Calculated properties

ordered Ge0.875Si0.125 in P-43m, #215 | r2SCAN+rVV10 | energy of formation 0.00 eV/atom
TcSn4Hg3Ag7LiTe8Se8 in P1, #1, (11-1)-oriented surface | r2SCAN+rVV10 (remark: perhaps lowered by a distortion) | surface energy 0.40 J/m2
Ir3YB in Cm, #8, (110)-oriented surface | r²SCAN | adsorption energy of whole N2 in r2SCAN -1.41 eV
AlS in P-62c, #190 | rev-vdW-DF2 | volume 22.4 Å³/atom
Rb4ZnTe5 in Ibam | r2SCAN+rVV10 | density 4.16 g/cm³ | energy above competing phases 65 meV/atom | cohesive energy 2.64 eV/atom
Ho2ScHfB8 in P6/mmm, (10-12) surface | GGA-PBEsol | work function 3.57 eV
SiAs2O5 in Cmc2_1, #36, (130)-oriented surface | r²SCAN | surface energy 0.04 J/m2
BeMg20Se20S in P1, #1 | HSEsol | net moment 0.00 μB/atom